Simulation summary

Calculations on an InPd2Sb(100) slab [Pmma] (7.9 Å thick film) with PET-OMat-S (machine-learned potential) yield a surface energy per unit area of 0.45 J m-2.
With AM05, we obtain for a MoVN2(11-20) slab [P6_3/mmc] (6.9 Å thick film) (remark: doubtful: it includes the strain energy of another functional's geometry) a surface energy per unit area of 2.82 J m-2.
Calculations on a ZnRhIrGe(110) slab [F-43m] (4.3 Å thick film) with DFT-PBE yield a surface energy per unit area of 1.29 J m-2.
Calculations on a hexagonal NiS(11-20) slab (6.8 Å thick film) with PET-OMAD-S (machine-learned potential) yield a surface energy per unit area of 0.41 J m-2.